Simulation summary

amorphous InGaZnO4 (cooled at 270 K/ps), In atom (neighbours O at 2.08, 2.16 and 2.25 Å; nearest metal Ga at 3.14 Å; 3.79 Å from the defect) with the most spin in its sphere at an O vacancy holding one H (charge 0; as H on metal; the missing O was bonded to 2 In, 1 Ga and 1 Zn; nearest metals Ga at 1.8 Å, Zn at 2.0 Å, In at 2.3 Å, In at 3.6 Å and In at 3.7 Å) by LAK on r2SCAN geometries (remark: not checked against measurements; a learned potential made the glass; the isotropic part lacks core polarization; this form is never the stable one in HSE06) => isotropic ¹¹⁵In hyperfine coupling 6389 MHz, principal ¹¹⁵In hyperfine value (smallest in size) 6316 MHz, principal ¹¹⁵In hyperfine value (middle in size) 6321 MHz, principal ¹¹⁵In hyperfine value (largest in size) 6530 MHz